Computed values

Compound; Case; Functional; Remark; Result
(112̄0)-plane 180° domain wall of wz-SiC; armchair inversion domain boundary; LDA on r2SCAN+rVV10 geometries; not checked against measurements; "domain wall energy 564.9 mJ/m²; E_a for one-step motion of the whole domain wall, per unit area 561.4 mJ/m²"
the 180° domain wall on (010) in polar orthorhombic (Pca21) HfO2; with the tetragonal pattern reversed and the polar layers in register, which is locally Pbca, at +2% biaxial strain across the polar axis; LDA on r2SCAN+rVV10 geometries; not checked against measurements; "domain wall energy -6.3 mJ/m²; coherent wall-motion barrier per step with O passing through the cation plane 253.9 mJ/m²"
180-degree domain wall lying in (010) in ferroelectric Pca21 ZrO₂; with the tetragonal pattern reversed and the polar layers in register, which is locally Pbca, strained across the polar axis by 0% along a and +1.5% along b; LDA on r2SCAN+rVV10 geometries; not checked against measurements; "domain wall energy -13.5 mJ/m²; coherent domain-wall motion barrier per step, with O kept in its cation tetrahedron 446.0 mJ/m²"
180-degree domain wall lying in (010) in ferroelectric Pca21 Hf₀.₅Zr₀.₅O₂; with the tetragonal pattern reversed and the polar layers shifted by half a cell, cations ordered in planes that alternate along c, at +1% biaxial strain across the polar axis; LDA on r2SCAN+rVV10 geometries; "not checked against measurements; the cell's two walls differ"; "domain wall energy 332.1 mJ/m²; coherent domain-wall motion barrier per step, with O kept in its cation tetrahedron 307.5 mJ/m²"
(101̄0)-plane 180° domain wall of wz-BN; zigzag inversion domain wall, IDB* model; DFT (PBEsol); not checked against measurements; "domain wall energy 825.3 mJ/m²; E_a for one-step motion of the whole domain wall, per unit area 1587.8 mJ/m²; ΔP (across the wall) 426.7 μC cm⁻²"
(213̄0)-plane 180° domain wall of wz-GaP; IDB*-type boundary kinked every 2½ cells, advancing by displacement of its kinks; LDA on r2SCAN+rVV10 geometries; not checked against measurements; "domain wall energy 295.7 mJ/m²; E_a for one-step motion of the whole domain wall, per unit area 195.2 mJ/m²"
the 180° domain wall on (10-10) in wurtzite ZnO; the zigzag inversion boundary IDB*, at -4% biaxial strain across the polar axis; r2SCAN+rVV10; not checked against measurements; "domain wall energy 238 mJ/m²; E_a for one-step motion of the whole domain wall, per unit area 410.4 mJ/m²; electric field at which the barrier to whole-wall motion vanishes at 0 K 27 MV/cm; ΔP (across the wall) 207.7 μC cm⁻²"
(213̄0)-plane 180° domain wall of wz-InN; stepped IDB* (a kink each 2½ cells), propagating through movement of those kinks, under -2% c-plane biaxial strain; r2SCAN+rVV10; "not checked against measurements; one structure has almost no gap"; "domain wall energy 288.7 mJ/m²; E_a for one-step motion of the whole domain wall, per unit area 171.2 mJ/m²"
(213̄0)-plane 180° domain wall of wz-Ga₀.₉₃₅Sc₀.₀₆₅N; IDB* inversion domain boundary, kinks every 2½ unit cells, wall step by motion of these kinks, one realization of random disorder on 216 sites; PBEsol on r2SCAN+rVV10 geometries; not checked against measurements; domain wall energy 313 mJ/m²
180-degree domain wall lying in (010) in ferroelectric Pca21 Hf₀.₈₈₉La₀.₀₅₆Ta₀.₀₅₆O₂; tetragonal pattern carried through the wall, polar layers unshifted, one random solid-solution snapshot, N = 216 sites; r2SCAN+rVV10; "not checked against measurements; a layer may have turned towards the monoclinic phase"; domain wall energy 331 mJ/m²
the 180° domain wall on (11-20) in wurtzite GaN; the armchair inversion boundary, at +3% biaxial strain across the polar axis; r2SCAN+rVV10; not checked against measurements; "domain wall energy 329.1 mJ/m²; E_a for one-step motion of the whole domain wall, per unit area 256.4 mJ/m²; electric field at which the barrier to whole-wall motion vanishes at 0 K 22 MV/cm; ΔP (across the wall) 246.8 μC cm⁻²"
(101̄0)-plane 180° domain wall of wz-Al₀.₉₅₄La₀.₀₄₆N; inversion boundary IDB* with zigzag structure, one sample of random alloy disorder on 216 sites; HSE06 on r2SCAN+rVV10 geometries; not checked against measurements; "domain wall energy 212 mJ/m²; mean DW migration barrier, planar wall, per step 518 mJ/m²"
tetragonal BaTiO₃ with a 180° domain wall parallel to (110); -2.5% epitaxial strain, polar axis along the film normal; LDA on r2SCAN+rVV10 geometries; not checked against measurements; domain wall energy 35.3 mJ/m²
(112̄0)-plane 180° domain wall of wz-Al₀.₇₅₀Y₀.₂₅₀N; a-plane (armchair) inversion domain boundary, one random occupation of 240 lattice sites; LDA on r2SCAN+rVV10 geometries; not checked against measurements; domain wall energy 230 mJ/m²
the 180° domain wall on (31-40) in wurtzite AlN; an IDB* with a kink every 3½ cells, whose step moves those kinks, at +3% biaxial strain across the polar axis; r2SCAN+rVV10; not checked against measurements; "domain wall energy 244.1 mJ/m²; E_a for one-step motion of the whole domain wall, per unit area 106.5 mJ/m²; electric field at which the barrier to whole-wall motion vanishes at 0 K 21 MV/cm; ΔP (across the wall) 241.7 μC cm⁻²"
(112̄0)-plane 180° domain wall of wz-ZnS; inversion domain boundary of armchair type, -4% equibiaxial strain ⊥ c; DFT (PBEsol); not checked against measurements; "domain wall energy 246.2 mJ/m²; E_a for one-step motion of the whole domain wall, per unit area 188.7 mJ/m²; ΔP (across the wall) 144.9 μC cm⁻²"